Simulation summary

[r2SCAN meta-GGA] Nb2LaCaO6 (R32, rhombohedral): density of states within about 0.2 eV of the Fermi level = 0.477 states/eV per atom
[r2SCAN meta-GGA] Au2Mo3Ti3 (R32, rhombohedral): density of states within about 0.2 eV of the Fermi level = 0.958 states/eV per atom
[rev-vdW-DF2] L12 Ni3Si: density of states within about 0.2 eV of the Fermi level = 0.567 states/eV per atom, mean Fermi velocity = 1.474 10⁵ m/s
[DFT (PBEsol)] In2AlBaGe (Imm2, orthorhombic): density of states within about 0.2 eV of the Fermi level = 0.328 states/eV per atom, shear modulus (Hill average) = 23.56 GPa, Young's modulus (Hill average) = 60.70 GPa, Drude plasma energy (mean over directions) = 4.261 eV, resistivity times mean free path, ρλ (mean over directions) = 22.35 10⁻¹⁶ Ω m², Poisson's ratio (Hill average) = 0.288
[SG4] TaWTi (Amm2): density of states within about 0.2 eV of the Fermi level = 1.161 states/eV per atom
[HSE06 hybrid DFT] AlLu3 (Pm-3m, cubic), using the La3Al cell parameters: density of states within about 0.2 eV of the Fermi level = 0.777 states/eV per atom, mean Fermi velocity = 4.997 10⁵ m/s
[HISS] Al4MgSr (P6/mmm, hexagonal), +1% uniaxial deformation along [11-20]: density of states within about 0.2 eV of the Fermi level = 0.378 states/eV per atom
[HSE06 hybrid DFT] VAgGe (P4/nmm, tetragonal): density of states within about 0.2 eV of the Fermi level = 0.441 states/eV per atom